Calculated properties

Within r2SCAN+rVV10 with HSE06 band edges, a Pt(111) (Fm$\bar{3}$m)/Cu$_2$HgSiS$_4$(010) (Pmn2$_1$) Schottky contact (remark: this method failed a lab check: a barrier's change between two metals on one substrate) is found to have an electron barrier of 0.885 eV and a hole barrier of 0.755 eV.

a PrHg(100) (Pm$\bar{3}$m)/NaMgAs(001) (P4/nmm) Schottky contact was studied in r2SCAN+rVV10 with HSE06 band edges (remark: this method failed a lab check: a barrier's change between two metals on one substrate; 4f levels left out), where its electron barrier equals -0.0133 eV and its hole barrier equals 1.77 eV.

Within r2SCAN+rVV10 with HSE06 band edges, an In(101) (I4/mmm)/LaSF(101) (P4/nmm) Schottky contact, lattice match 3 (remark: this method failed a lab check: a barrier's change between two metals on one substrate) is found to have an electron barrier of -0.0132 eV and a hole barrier of 2.37 eV.

Within r2SCAN with HSE06 band edges, AlGaSb$_2$(110) covered by PdSi (remark: this method failed a lab check: a barrier's change between two contacts on one III–V crystal; this method failed a lab check: a barrier's change between two nitrides or other such compounds on Si or Ge) is found to have an electron barrier of 0.476 eV and a hole barrier of 0.372 eV.

Within r2SCAN with HSE06 band edges, Ir on InAlAs2(001) (remark: this method failed a lab check: a barrier's change between two contacts on one III–V crystal; this method failed a lab check: a barrier's change between two nitrides or other such compounds on Si or Ge) is found to have an electron barrier of 0.338 eV and a hole barrier of 1.02 eV.

Within r2SCAN+rVV10 with HSE06 band edges, a TiN(100) (Fm$\bar{3}$m)/SmSI(0001) (R$\bar{3}$m) Schottky contact (remark: this method failed a lab check: a barrier's change between two metals on one substrate; 4f levels left out) is found to have an electron barrier of 0.397 eV and a hole barrier of 2.78 eV.

a MoTe$_2$(001) (P2$_1$/m)/CaCrO$_4$(100) (I4$_1$/amd) Schottky contact was studied in r2SCAN+rVV10 with HSE06 band edges (remark: this method failed a lab check: a barrier's change between two metals on one substrate), where its electron barrier equals 0.321 eV and its hole barrier equals 3.24 eV.

an Ag(111) (Fm$\bar{3}$m)/Na$_3$As(10$\bar{1}$0) (P6$_3$/mmc) Schottky contact, lattice match 2 was studied in r2SCAN+rVV10 with HSE06 band edges (remark: this method failed a lab check: a barrier's change between two metals on one substrate), where its electron barrier equals -0.140 eV and its hole barrier equals 0.856 eV.

Within r2SCAN+rVV10 with HSE06 band edges, monolayer ZrSe$_3$ in contact with Pb(111) (remark: the sheet didn't stay whole; this method failed a lab check: a barrier's change between two contacts, against spectra) is found to have an electron barrier of 0.509 eV and a hole barrier of 0.715 eV.

Experimentally, Pd on Si has a Schottky barrier for electrons of 0.71 eV ((100) face, n-type) and a Schottky barrier for holes of 0.488 eV (p-type, I-V). Within r2SCAN with HSE06 band edges, Si(111) covered by Pd is found to have an electron barrier of 0.625 eV and a hole barrier of 0.494 eV.

the Rh(111)/Sc$_2$Si$_2$O$_7$(111) (thortveitite type) interface was studied in r2SCAN+rVV10 with HSE06 band edges, where its electron barrier equals 2.79 eV.

a Mo$_2$N(001) (I4$_1$/amd)/SrTiO$_3$(100) (Pm$\bar{3}$m) Schottky contact was studied in r2SCAN+rVV10 with HSE06 band edges (remark: this method failed a lab check: a barrier's change between two metals on one substrate), where its electron barrier equals 0.200 eV and its hole barrier equals 3.14 eV.

In experiments on Ag on SiO2 (amorphous), the Schottky barrier for electrons is 4.2 eV (film, SiO2 electron affinity taken as 0.9 eV, C-V). Ag(111) on SiO2(110) (rutile structure) was studied in r2SCAN+rVV10 with HSE06 band edges, where its electron barrier equals 2.65 eV.

Within r2SCAN+rVV10 with HSE06 band edges, a TiAl$_3$(101) (I4/mmm)/SrSi$_6$N$_8$(010) (Imm2) Schottky contact (remark: this method failed a lab check: a barrier's change between two metals on one substrate) is found to have an electron barrier of 1.80 eV and a hole barrier of 2.64 eV.

Within r2SCAN+rVV10 with HSE06 band edges, an Al(111) (Fm$\bar{3}$m)/Ge$_2$As$_2$Te$_5$(0001) (P$\bar{3}$m1) Schottky contact (remark: this method failed a lab check: a barrier's change between two metals on one substrate) is found to have an electron barrier of 0.0258 eV and a hole barrier of 0.426 eV.

Experiment gives MoSi2 on Si a Schottky barrier for electrons of 0.55 eV and a Schottky barrier for holes of 0.55 eV (p-type). Within r2SCAN with HSE06 band edges, Si(111) covered by MoSi$_2$ (remark: this method failed a lab check: a barrier's change on adding atoms) is found to have an electron barrier of 0.567 eV and a hole barrier of 0.552 eV.

a GaN channel with an a-PrYO$_3$ dielectric was studied in r2SCAN with hybrid band edges (remark: a learned potential made the glass; this method failed a lab check: barrier for electrons; 4f levels left out), where its electron barrier equals 1.75 eV.

monolayer GaS on Td-WTe2 was studied in r2SCAN+rVV10 with HSE06 band edges (remark: this method failed a lab check: a barrier's change between two contacts, against spectra), where its electron barrier equals 1.17 eV and its hole barrier equals 2.10 eV.

Experimentally, Au on ZnS (β) has a Schottky barrier for electrons of 2.1 eV (n-type). Within r2SCAN+rVV10 with HSE06 band edges, Fm-3m Au(111) on P63mc ZnS(0001)A [4H polytype] (remark: this method failed a lab check: a barrier's change between two metals on one substrate) is found to have an electron barrier of 2.02 eV and a hole barrier of 1.42 eV.

Within r2SCAN with HSE06 band edges, CdSe(000$\bar{1}$) covered by Ti$_2$AlC (remark: this method failed a lab check: a barrier's change between two contacts on one III–V crystal; this method failed a lab check: a barrier's change between two nitrides or other such compounds on Si or Ge) is found to have an electron barrier of -0.237 eV and a hole barrier of 1.65 eV.

the Os(0001)/Ti-terminated PbTiO$_3$(100) (tetragonal perovskite type) interface was studied in r2SCAN+rVV10 with HSE06 band edges, where its electron barrier equals 0.618 eV.

the Cd(0001)/HfO$_2$(210) (polar orthorhombic hafnia structure) interface was studied in r2SCAN+rVV10 with HSE06 band edges, where its electron barrier equals 2.28 eV.

Within r2SCAN+rVV10 with HSE06 band edges, monolayer WSi$_2$N$_4$ in contact with Ag(100) (remark: this method failed a lab check: a barrier's change between two contacts, against spectra) is found to have an electron barrier of 0.642 eV and a hole barrier of 2.05 eV.

Within r2SCAN+rVV10 with HSE06 band edges, Pm-3m YPd3(100) on Fm-3m NiO(100) (remark: this method failed a lab check: a barrier's change between two metals on one substrate) is found to have an electron barrier of 2.31 eV and a hole barrier of 2.31 eV.